LiAg2H6 (P321) (-1.5% biaxial strain in the (10-10) plane) was studied in SevenNet-0 (machine-learned potential), where its strain energy per atom equals 0.967 meV per atom and its mean in-plane stress σ∥ (positive = tensile) equals -1.160 GPa.
LiO3Cl (No. 11) was studied in PBEsol+D3 (remark: doubtful: it relaxed to a cell whose proportions differ from the given one's by over 8%), where its lowest optical-branch frequency at the BZ center (negative for an imaginary mode) equals -59.97 cm⁻¹.